DFT results

## NbSnS2Se2 in P-3m1
vdW-DF2 results
calculated energy gap: 0.00 eV

## tetragonal TaOsRh₂ in P4/mmm, tetragonal
PBEsol results
enthalpy of formation: -0.43 eV atom⁻¹

## SrPbFeTaO6 in F-43m
PBEsol results
remark: not the ground state; without LO-TO splitting
ω_max(Γ): 817 cm⁻¹

## rhombohedral CdAl₄P₄Te in R3m, rhombohedral
HSE06 results
volume per atom: 22.7 Å3/atom

## tetragonal Ga₄AlN₅ in I4̄m2, tetragonal, at the lattice parameters of In₄AlN₅
PET-MAD-S 1.6 (machine-learned potential) results
remark: without LO-TO splitting
ω_max(Γ): 591 cm⁻¹

## trigonal BaCaCu₂P₂ in P3̄m1, trigonal
PET-MAD-S 1.6 (machine-learned potential) results
enthalpy of formation: -0.95 eV atom⁻¹

## CaGeSeO6 in P312
SOGGA11 results
remark: doubtful
direction-averaged hole mass mh (harmonic mean): 5.203 m₀

## trigonal BSe (boron monoselenide) in P3̄m1, trigonal
rev-vdW-DF2 results
remark: doubtful: two programs disagree under rev-vdW-DF2
c-axis lattice thermal conductivity at 300 K: 2.558 W m⁻¹ K⁻¹

## tetragonal CdIn₂GeAs₄ in I4̄2m, tetragonal, at the lattice parameters of CdIn₂SiAs₄
HSE06 results
calculated minimum vertical band gap: 0.569 eV

## PdAuSn in I4mm
HISS results
remark: without LO-TO splitting
ω_max(Γ): 149 cm⁻¹

## orthorhombic Cd₂ZnTe₃ in Cmc2₁, orthorhombic
GW (G0W0@r²SCAN) results
calculated minimum vertical band gap: 1.788 eV

## tetragonal Sr₄AsBiO in I4mm, tetragonal
r²SCAN+D3(BJ) results
remark: doubtful
direction-averaged hole mass mh (harmonic mean): 0.328 m₀

## rhombohedral LaNiCuGa in R3m, rhombohedral
r²SCAN+rVV10 results
near-Fermi-level density of states (DOS, window half-width ≈ 0.2 eV): 0.661 states/eV per atom
average Fermi velocity: 4.146 10⁵ m/s

## monoclinic Ag₃SiF₇ in Cm, monoclinic
HSE06 results
calculated energy gap: 2.85 eV

## La2YAlN in P4/mmm
r2SCAN results
near-Fermi-level density of states (DOS, window half-width ≈ 0.4 eV): 0.482 states/eV per atom
GH: 50.38 GPa
isotropic Young's modulus in the Voigt–Reuss–Hill (VRH) scheme: 123.7 GPa
max. Γ phonon freq. (computed cell): 345.0 cm⁻¹
Hill-averaged Poisson ratio: 0.227
polycrystalline P-wave velocity: 5.132 km s⁻¹

## tetragonal CaPtZn₂ in P4/mmm, tetragonal
BLYP results
remark: doubtful
average Fermi velocity: 7.860 10⁵ m/s

## rhombohedral Rb₃CrO₃F₃ in R3, rhombohedral
mBJ results
remark: doubtful
conduction-band effective mass: 6.44 m₀

## tetragonal Rb₂LiZrOF₅ in I4mm, tetragonal
SevenNet-l3i5 (machine-learned potential) results
enthalpy of formation: -3.14 eV atom⁻¹

## monoclinic Na₂Ga₂OSe₃ in C2, monoclinic, -1% [010] uniaxial strain
PET-OMat-S (machine-learned potential) results
energy difference ΔE with respect to the unstrained lattice: 0.270 meV per atom
uniaxial stress (tension positive): -0.368 GPa

## HfZnIn2 in P4/mmm
rMS-RPBEl results
remark: doubtful
average Fermi velocity: 7.325 10⁵ m/s

## trigonal Hf₂NbC₃ in P3̄m1, trigonal
PBEsol results
enthalpy of formation: -0.90 eV atom⁻¹

## monoclinic LiLu₂RuO₆ in P2₁/c, monoclinic, -1.6% [010] uniaxial strain
HSE06 results
a: 5.212 Å
lattice parameter b: 5.481 Å
cell length c: 9.142 Å
density: 8.408 g/cm^3
average distance from each atom to its closest neighbor: 1.994 Å
minimum distance from Lu to its nearest neighbors: 2.182 Å

## rhombohedral Sr₂CuAl in R3m, rhombohedral
HISS results
remark: doubtful
average Fermi velocity: 4.008 10⁵ m/s

## rhombohedral CdZnIn₄O₈ in R3m, rhombohedral, +0.8% (0001) biaxial strain
MACE-MPA-0 (machine-learned potential) results
remark: without LO-TO splitting
ω_max(Γ): 583 cm⁻¹

## BaSrCa2S8 in P2
HSE06 results
enthalpy of formation: -1.47 eV atom⁻¹

## tetragonal UNBr (uranium nitride bromide) in P4/nmm, tetragonal
PBEsol results
net magnetization: 0.67 Bohr magnetons per atom

## tetragonal Pt₂AgCu₅ in P4/mmm, tetragonal
MS1 results
near-Fermi-level density of states (DOS, window half-width ≈ 0.2 eV): 0.442 states/eV per atom

## Zn4SSeTe2 in Cm
N12 results
direction-averaged hole mass mh (harmonic mean): 0.228 m₀

## orthorhombic BaSr₅Si₂O₁₀ in Fmm2, orthorhombic, -3.6% (001) biaxial strain
SOGGA11 results
one-third of the trace of the high-frequency dielectric tensor: 3.569
long-wavelength refractive index n∞ averaged over polarisation directions: 1.889

## orthorhombic V₃Mn₆AlGa₂ in Immm, orthorhombic
r2SCAN results
remark: doubtful
density: 6.475 g/cm^3
average distance from each atom to its closest neighbor: 2.619 Å
a: 4.278 Å
lattice parameter b: 6.061 Å
cell length c: 12.84 Å
average distance d_avg from Ga to the 8 nearest atoms: 2.622 Å

## cubic NbMoNiAl in F4̄3m, cubic
HSE06 results
enthalpy of formation: -0.16 eV atom⁻¹

## orthorhombic Ca₃SiS in Imma, orthorhombic
HSE06 results
enthalpy of formation: -1.06 eV atom⁻¹